Simulation summary

Q: What does rev-vdW-DF2//r2SCAN+rVV10 give for diamond(100)-(2×1), with one H on each dimer atom, after replacing 15.8 H per nm² by Br (1.01 nm² cell) (remark: a rebuilt layer, which a real surface needn't reach; r2SCAN+rVV10 missed its lab check on level shifts)?
A: The vacuum potential energy step change from the unmodified surface, relative to the deep-slab potential is 1.96 eV.

Q: What does r2SCAN+rVV10 give for initially clean rutile SnO₂(110) with 3.1 adsorbed HBr molecules per nm² (1.29 nm² slab cell) (remark: sensitive to the slab's thickness)?
A: The vacuum potential energy step change from the unmodified surface, relative to the deep-slab potential is -0.11 eV.

Q: What does HSE06//r2SCAN+rVV10 give for initially adsorbate-free Si(111)-(2×2) with adatoms and rest atoms, bearing 7.8 adsorbed HCl per nm² (1.53 nm² slab cell) (remark: a rebuilt layer, which a real surface needn't reach; r2SCAN+rVV10 missed its lab check on level shifts)?
A: The vacuum potential energy step change from the unmodified surface, relative to the deep-slab potential is 0.77 eV.

Q: What does RPBE//r2SCAN+rVV10 give for clean hexagonal La₂O₃(0001) after uptake of 3.3 HF/nm² (1.20 nm² slab cell) (remark: a rebuilt layer, which a real surface needn't reach)?
A: The vacuum potential energy step change from the unmodified surface, relative to the deep-slab potential is -1.15 eV.

Task: estimate the RPBE//r2SCAN+rVV10 result for HCl-exposed β-Si₃N₄(0001) with 6.0 OH/nm² and 6.0 NH/nm², after 4.0 HCl/nm² had adsorbed (1.50 nm² slab cell) (remark: a rebuilt layer, which a real surface needn't reach; the starting surface has a lower form).
Answer: vacuum potential energy step change from the unmodified surface, relative to the deep-slab potential 0.21 eV

Task: estimate the rev-vdW-DF2//r2SCAN+rVV10 result for fluorinated anatase TiO₂(001) (4.7 nm⁻² terminal F) after O→F exchange of 4.7 O nm⁻², 2 F per O (1.28 nm² slab cell) (remark: a rebuilt layer, which a real surface needn't reach).
Answer: vacuum potential energy step change from the unmodified surface, relative to the deep-slab potential 0.56 eV

Q: What does r2SCAN+rVV10 give for initially bare AlN(10-10), after adsorbing 2.2 Cl per nm² (0.93 nm² cell)?
A: The vacuum potential energy step change from the unmodified surface, relative to the deep-slab potential is 1.13 eV.

Task: estimate the HSE06//r2SCAN+rVV10 result for Ge(111):H with one H on every top-layer Ge atom, plus 6.4 adsorbed H per nm² (1.25 nm² slab cell) (remark: a rebuilt layer, which a real surface needn't reach; r2SCAN+rVV10 missed its lab check on level shifts).
Answer: vacuum potential energy step change from the unmodified surface, relative to the deep-slab potential 0.02 eV

Q: What does HSE06//r2SCAN+rVV10 give for GaN(0001), with OH on three in four of the top Ga atoms and H2O on the rest, after adsorbing 5.7 HCl per nm² (1.05 nm² cell) (remark: a rebuilt layer, which a real surface needn't reach; the polar slab has an unscreened field; the starting surface has a lower form)?
A: The vacuum potential energy step change from the unmodified surface, relative to the deep-slab potential is 1.42 eV.

Q: What does RPBE//r2SCAN+rVV10 give for initially bare α-Al2O3(1-102), after replacing 0.8 O per nm² by 2 Br each (1.22 nm² cell)?
A: The vacuum potential energy step change from the unmodified surface, relative to the deep-slab potential is 0.88 eV.

Q: What does HSE06//r2SCAN+rVV10 give for initially bare amorphous InGaZnO4, after replacing 6.0 O per nm² by 2 Cl each (1.16 nm² cell) (remark: a rebuilt layer, which a real surface needn't reach; one patch of a glass that a learned potential made)?
A: The vacuum potential energy step change from the unmodified surface, relative to the deep-slab potential is 1.47 eV.

Q: What does HSE06//r2SCAN+rVV10 give for amorphous Si2N2O with 1.7 NH2, 3.4 OH and 3.4 NH per nm², after replacing 3.4 OH per nm² by Br (1.18 nm² cell) (remark: one patch of a glass that a learned potential made; the starting surface has a lower form)?
A: The vacuum potential energy step change from the unmodified surface, relative to the deep-slab potential is 0.24 eV.

Task: estimate the RPBE//r2SCAN+rVV10 result for the GaAs(110) surface carrying 8.9 adsorbed fluorine atoms per nm², with no adsorbates beforehand (1.35 nm² slab cell) (remark: a rebuilt layer, which a real surface needn't reach; r2SCAN+rVV10 missed its lab check on level shifts).
Answer: vacuum potential energy step change from the unmodified surface, relative to the deep-slab potential 1.27 eV

Task: estimate the r2SCAN+rVV10 result for a restructured bare (001) surface of monoclinic ZrO₂ following uptake of 0.9 HCl per nm² (1.07 nm² slab cell).
Answer: vacuum potential energy step change from the unmodified surface, relative to the deep-slab potential -0.25 eV

Task: estimate the r2SCAN+rVV10 result for HCl/4H-SiC(112̄0) at 3.7 HCl nm⁻², from the clean surface (1.07 nm² slab cell) (remark: this method missed its lab check on level shifts).
Answer: vacuum potential energy step change from the unmodified surface, relative to the deep-slab potential 0.26 eV

Q: What does r2SCAN+rVV10 give for Br-substituted m-WO₃(001), initially bare, with 3.7 O per nm² removed and 2 Br added for each (1.08 nm² slab cell)?
A: The vacuum potential energy step change from the unmodified surface, relative to the deep-slab potential is 0.07 eV.

Q: What does rev-vdW-DF2//r2SCAN+rVV10 give for initially bare InP(110), after adsorbing 4.1 I per nm² (1.47 nm² cell) (remark: a rebuilt layer, which a real surface needn't reach; r2SCAN+rVV10 missed its lab check on level shifts)?
A: The vacuum potential energy step change from the unmodified surface, relative to the deep-slab potential is 0.81 eV.

Q: What does r2SCAN+rVV10 give for hydroxylated bixbyite Y2O3(111), with 3.1 bridging OH per nm², after replacing 0.5 OH per nm² by Br (1.94 nm² cell)?
A: The vacuum potential energy step change from the unmodified surface, relative to the deep-slab potential is 0.40 eV.

Q: What does r2SCAN+rVV10 give for the rearranged bare (010) surface of β-Ga₂O₃ after fluorine replaces 7.3 oxygen atoms per square nanometer in a ratio of 2 F to one O (1.37 nm² slab cell) (remark: a rebuilt layer, which a real surface needn't reach)?
A: The vacuum potential energy step change from the unmodified surface, relative to the deep-slab potential is 0.72 eV.

Task: estimate the HSE06//r2SCAN+rVV10 result for low-quartz SiO₂(0001), initially bare with surface Si-O-Si linkages, after 4.9 O per square nanometer are each substituted with 2 Cl (1.44 nm² slab cell) (remark: a rebuilt layer, which a real surface needn't reach).
Answer: vacuum potential energy step change from the unmodified surface, relative to the deep-slab potential 0.06 eV